Computed values

We ran r²SCAN+rVV10//rev-vdW-DF2 on the reaction Rh(acac)(cod)* → Rh(cyclo[CCH2CH2CHCHCH2CH2CH])(acac)* + H* on Rh(211) precovered with 7.9 NH per nm² (1.78 nm² cell, acac: acetylacetonate, cod: 1,5-cyclooctadiene) (remark: the same calculation in rev-vdW-DF2 missed its lab check on clean surfaces' barriers; the surface itself rearranges; the layer rearranges into a higher form than its reference, and a lower one may exist; any barrier to entering the layer is left out; the slab's lower magnetic state isn't used) and found that its transition-state energy relative to the gas-phase reactant is -0.54 eV.
When a surface O atom (bonded to H and 2 Zn; 0.2 Å above the adsorbate-free surface's top heavy atom; one of 2 alike) beside intact adsorbed pyridine on hydroxylated wurtzite ZnO(0001), with 5.6 bridging OH per nm² (coverage 0.92 per nm²) is calculated with r²SCAN ΔSCF on r²SCAN+rVV10 geometries (remark: the slab has an unscreened polarization field; a bond of the surface opens), the O 1s final-state shift vs. the substrate line is 1.04 eV.
We ran ωB97M-V//r²SCAN+rVV10 on the reaction Sn(NH3)* + NH3(g) → Sn(NH3)2* at a top Sn atom (originally bonded to 6 F) on SnF₄ surface with (001) orientation (1.65 nm² surface cell) (remark: not checked against measurements) and found that its reaction energy of the ligand uptake step is -0.98 eV.
We ran rev-vdW-DF2 on 2-atom Nb cluster supported on α-cristobalite SiO₂(101) with a single-silanol density of 4.9 nm⁻² (lowest-energy isomer identified, without surface reaction) (remark: the same calculation in r2SCAN+rVV10 missed its lab check; rests on an intact structure that is metastable against reacting with the surface) and found that its energy gain per atom on clustering of isolated adatoms (positive if clustering is favourable) is 2.20 eV, its dissociation energy for loss of one atom as an isolated adatom is 4.40 eV and its ΔE per atom relative to bulk metal is 4.11 eV.
We ran dielectric-dependent range-separated hybrid r²SCAN on substitutional Se on the S site in a freestanding puckered SnS monolayer and found that its thermodynamically stable charge state with the Fermi level at mid-gap is 0.00 e and its unique stable charge state is 0.00 e.
We ran transition-state theory on HSE06//r²SCAN+rVV10 with r²SCAN+rVV10's prefactor on one Na adatom on H/Ge(100)-(2×1) with H–Ge–Ge–H dimers (remark: the same calculation in r2SCAN+rVV10 missed its lab check on barriers; it lies within the top layers, so is no ordinary adatom; may depend on the cell and k-mesh; only a scale, as the barrier is under 3 kT) and found that its k_hop per path along the easiest direction (T = 25 °C) is 1e+12 s⁻¹, its k_hop per path along the easiest direction (T = 100 °C) is 1.2e+12 s⁻¹, its k_hop per path along the easiest direction (T = 250 °C) is 1.4e+12 s⁻¹ and its k_hop per path along the easiest direction (T = 400 °C) is 1.6e+12 s⁻¹.
We ran PBE0-D3(BJ)//ωB97X-D3(BJ) on the product complex of the gas-phase ligand exchange Cu(iPr-amd) + SiCl4 → CuCl + SiCl3N(C(CH3)(NCH(CH3)2))(CH(CH3)2) (singlet; iPr-amd: N,N'-diisopropylacetamidinate) (remark: not checked against measurements) and found that its enthalpy change from the free reactants at 298 K is -206.6 kJ mol⁻¹.
When an adsorbed Ni monomer on compressively strained Mo(110) (1.5%, biaxial) is calculated with PBEsol (remark: the same calculation in r2SCAN+rVV10 missed its lab check on metal adatoms), the Eb of the adatom relative to the free atom (negative = bound) is -5.213 eV.
When the reaction Ru(CH2CHCHCH2)(PhEt)* → Ru(CH2CHCHCH2)* + PhEt* on Ru(0001) precovered with 5.0 O per nm² (1.59 nm² cell, PhEt: ethylbenzene) is calculated with harmonic transition-state theory on RPBE//rev-vdW-DF2 (remark: a pose with a barely broken bond is lower; an adsorbed state may be short-lived; may be too fast, as any rise to the separated fragments isn't counted; the reactant is unbound in this method, so this means little), the log10 of the forward rate coefficient in s⁻¹ at 200 °C is 12.0, the log10 of the forward rate coefficient in s⁻¹ at 300 °C is 12.2 and the log10 of the forward rate coefficient in s⁻¹ at 400 °C is 12.3.
When an Al dopant on a C site in 4H-SiC (at the k site of C, total magnetic moment 2 μ_B for q = +3 and 1 μ_B for q = +2) is calculated with r2SCAN (remark: the spin is unsure; the same atoms are lower as another defect; such barriers missed their lab check, and real ones can be far lower), the Marcus-theory energy barrier to electron capture, initial charge +3 is 2.10 eV, the height of the crossing point above the initial-state minimum in the configuration coordinate diagram, hole capture at q = +2 is 0.00 eV and the Marcus hole-capture barrier, q = +2 is 0.00 eV.
We ran r²SCAN+rVV10 on the W monomer at an A step (square microfacet) on Ir(111) and found that its distance to the closest Ir atom at the foot of the step is 2.44 Å, its Bader charge at the foot of the step is 1.03 e and its unsigned Hirshfeld atomic spin moment at the foot of the step is 0.00 μ_B.
When a Cl atom (bonded to Si, and to Ti of the surface) of intact adsorbed Si2Cl6 on pristine anatase TiO₂(101) (adsorbed at an areal density of 0.86/nm²) is calculated with PBEsol ΔSCF on r²SCAN+rVV10 geometries (remark: not checked against measurements; at best metastable, as a reacted form is lower), the Cl 2p3/2 XPS chemical shift referenced to the Cl atom bonded to Si in the free Si₂Cl₆ molecule is -0.57 eV.